{"compound": "potassium tetrathioantimonate (K3SbS4)", "space_group": "#217", "method": "r2SCAN+rVV10", "calculated density [g/cm^3]": 2.72, "decomposition energy ΔEd (compound minus competing phases) [meV per atom]": 6, "cohesive energy [eV/atom]": 3.31}
{"compound": "La3Ga3Al2SnO14", "space_group": "P321", "method": "DD-RSH-CAM with spin-orbit coupling", "calculated band gap [eV]": 7.0}
{"compound": "Hf6In2N(311) slab", "space_group": "#225", "method": "r²SCAN", "surface energy [J m⁻²]": 1.9}
{"compound": "Sc5Si2Sb2", "space_group": "#64", "method": "r²SCAN", "incompressibility [GPa]": 79}